Computed values

r2SCAN gives Ru12Mo3V (Imm2) a volume of 13.8 Å³/atom.